Calculated properties

Mg3Sc2N4 (P-3m1) by DFT-HSE06 -> calculated smallest direct gap 2.49 eV
Na2LiGe3S6 (P-1) by DFT-HSE06 -> formation enthalpy -0.8 eV atom⁻¹
V2O5·3H2O (C2) by r²SCAN+rVV10 -> G-modulus 17 GPa, Young's modulus of elasticity 44 GPa
Ga8BiAs7 (F-43m) by DFT-HSE06 -> volume per atom 24 Å³ per atom
AcCuTe2 (R-3m) by r²SCAN+rVV10 -> net magnetic moment μ 0.0 μ_B/atom
Ba2CaH6 (Cmce) by DFT-r2SCAN -> formation enthalpy -0.6 eV atom⁻¹
In3SnTe3I2 (P3m1) by r²SCAN+rVV10 -> mass per unit volume 5.43 g/cm^3, energy above the convex hull of competing phases 7 meV atom⁻¹, cohesive energy Ec 2.89 eV atom⁻¹
trigonal elemental selenium(10-10) slab (P3_121) by r²SCAN+rVV10 -> surface energy per unit area 0.2 J/m^2 [experiment: Se (P3121): mean surface energy 0.291 J/m² (sessile drop)]
zinc metatitanate (C2/m) by DFT-HSE06 -> calculated smallest direct gap 3.41 eV, mass per unit volume 4.83 g/cm^3, energy above the convex hull of competing phases 64 meV atom⁻¹ [experiment: ZnTiO3 (R-3): band gap 3.1 eV, density 5.12 g/cm³ (298 K)]
Na2Mg2NiGa4Al18Ti2O41 (Cm) by DFT-HSE06 -> calculated energy band gap 1.3 eV
Y8AlSi2O16(AsO4) (P1), (11-1) surface plane by DFT-r2SCAN -> surface energy per unit area 1.1 J/m^2
SrCoGe3 (I4mm) by DFT-r2SCAN -> volume per atom 19 Å³ per atom
InGaAs2(110) slab (I-42d) by r²SCAN+rVV10 -> ionization energy 5.2 eV
Y2SeS2(011) slab (Immm) by r²SCAN+rVV10 -> ionization energy 6.2 eV
NbFeSi2 (Pbam) by DFT-r2SCAN -> G-modulus 125 GPa, Young's modulus of elasticity 303 GPa
Sr2Al8C7 (R-3m) by DFT-r2SCAN -> G-modulus 113 GPa, Young's modulus of elasticity 267 GPa
Na2HSiTe3O12F (Cm) by HSEsol -> calculated smallest direct gap 3.23 eV, calculated band-gap energy (incl. SOC) 3.02 eV, mass per unit volume 4.72 g/cm^3, energy above the convex hull of competing phases 24 meV atom⁻¹
La2HfO5(010) slab (Pnma), atoms: as cut by DFT-r2SCAN -> ionization energy (IE) calculated with a semilocal XC functional 4.97 eV, electron affinity (semilocal DFT) 0.38 eV
GdCd7Zn8AsTe7Se8 (R3m) by r²SCANh -> mass per unit volume 5.54 g/cm^3, energy above the convex hull of competing phases 68 meV atom⁻¹
K3CuGeSi3 (Pmn21) by DFT-r2SCAN -> net magnetic moment μ 0.0 μ_B/atom
NaLi10Ca4NbSi4S20 (I222) by r²SCAN+rVV10 -> volume per atom 19 Å³ per atom
Ti2RuSn (F-43m) by DFT-r2SCAN -> G-modulus 66 GPa, Young's modulus of elasticity 175 GPa
rock-salt YS (Fm-3m), (001) surface by DFT-r2SCAN -> electron work function 2.2 eV
α-tetraphosphorus heptasulfide by r²SCAN+rVV10 -> volume per atom 24 Å³ per atom
Lu2CuO4 (I4/mmm) by r²SCAN+U -> net magnetic moment μ 0.0 μ_B/atom
Ni5Be4Te (P4/nmm) by DFT-r2SCAN -> volume per atom 11 Å³ per atom
YZr2N(100) slab (Cmmm) by DFT-r2SCAN -> electron work function 3.6 eV
Zn2H2O (I-4m2) by DFT-r2SCAN -> net magnetic moment μ 0.0 μ_B/atom
L12 FePd3(111) slab (Pm-3m) by DFT-r2SCAN -> electron work function 4.9 eV
magnesium thioaluminate(0001) slab (R-3m) by r²SCAN+rVV10 -> surface energy per unit area 0.1 J/m^2
Rb3KV4F24 (R-3) by DFT-r2SCAN -> formation enthalpy -3.1 eV atom⁻¹
Ba4TiBi4 (P-43n), elements: metals by r²SCAN+rVV10 -> lowest antisite pair formation energy 3.58 eV